Simulation summary

HSE06 run on lanthanum aluminum silicide (La2AlSi) (space group Pmc21), Pb atom occupying a Si lattice site (Pb_Si), 1 in 8 finished: density of states within about 0.4 eV of the Fermi level = 0.709 states/eV per atom
PBEsol run on Fe-Co compound FeCo7 (space group Fm-3m), Mo atom occupying a Fe lattice site (Mo_Fe), 1 in 4 finished: density of states within about 0.4 eV of the Fermi level = 1.192 states/eV per atom, spin polarisation near the Fermi level = -40.74 %, net spin moment of the cell = 48.5 μB, largest spin moment on one atom = 2.506 μB
HSE06 run on Cs2IrClBr5 (space group I4mm), neutral Cs vacancy (V_Cs), 36-atom cell finished: density of states within about 0.4 eV of the Fermi level = 0.290 states/eV per atom, spin polarisation near the Fermi level = -65.87 %, net spin moment of the cell = 5 μB, largest spin moment on one atom = 0.812 μB
HSE06 run on yttrium palladium arsenide (YPdAs) (space group P4/nmm), neutral He in an interstitial position (He_i), 24-atom cell finished: density of states within about 0.4 eV of the Fermi level = 0.050 states/eV per atom
LDA run on ordered Sn0.375Si0.125Ge0.5 (space group Amm2), neutral Ge antisite on the Sn site (Ge_Sn) (next to 2 Ge and 2 Sn), 32-atom cell finished: density of states within about 0.4 eV of the Fermi level = 0.094 states/eV per atom
HSE06 run on strontium tantalum oxide (Sr3Ta4O12) (space group Im-3), Zr atom occupying a Sr lattice site (Zr_Sr), 1 in 6 finished: density of states within about 0.4 eV of the Fermi level = 0.207 states/eV per atom
SG4 run on niobium gallium carbide (Nb10Ga6C) (space group P-31m), Si atom occupying a Ga lattice site (Si_Ga), 1 in 12 finished: density of states within about 0.4 eV of the Fermi level = 0.525 states/eV per atom
SOGGA run on lanthanum zinc nitride (La2ZnN2) (space group I4/mmm), O atom occupying a N lattice site (O_N), 1 in 10 (remark: doubtful: the cells may differ in a second way, such as a distortion that only some of them made, so their differences needn't come from the stated change) finished: density of states within about 0.4 eV of the Fermi level = 0.297 states/eV per atom
optB88-vdW run on strontium titanium ruthenium oxide (Sr3Ti2RuO9) (space group P-3m1), Ba atom occupying a Sr lattice site (Ba_Sr) (site 2 of 2), 1 in 6 finished: density of states within about 0.4 eV of the Fermi level = 0.227 states/eV per atom, spin polarisation near the Fermi level = -36.89 %, net spin moment of the cell = 3.999 μB, largest spin moment on one atom = 1.298 μB
HSE06 run on La-Pt-Ga compound La2PtGa (space group P21/m) finished: density of states within about 0.4 eV of the Fermi level = 0.718 states/eV per atom
HSE06 run on hafnium zinc carbide (Hf2ZnC) (space group R-3m), neutral Hf vacancy (V_Hf), 28-atom cell finished: density of states within about 0.4 eV of the Fermi level = 0.334 states/eV per atom
vdW-DF-C09 run on La5CoSn (space group P4/mmm) finished: density of states within about 0.4 eV of the Fermi level = 1.188 states/eV per atom